Calculated properties

a-InGaZnO4 model prepared by cooling at 3 K/ps, In atom (bonded to 5 O and 1 H; to 5 O without the defect; 2.04 Å from the defect) at interstitial H (charge -1; as H on metal; nearest metals In at 1.9 Å, In at 2.0 Å, Ga at 2.7 Å, Ga at 2.8 Å and Zn at 3.0 Å); HSE06 on r2SCAN geometries (remark: such values missed their lab check, which had only other elements; a learned potential made the glass; usually not the lowest form at this charge); quadrupole coupling C_Q of ¹¹⁵In: 92 MHz